Formula & Space group & Method & Bader partial charge averaged over N sites [e] & Bader partial charge averaged over H sites [e] & Bader partial charge averaged over Ga sites [e] & Bader partial charge averaged over C sites [e] & Bader partial charge averaged over Cl sites [e] \\
\hline
C5H11Cl3GaN & P-1 & r2SCAN+rVV10 & -1.16 & 0.07 & 1.66 & 0.12 & -0.61 \\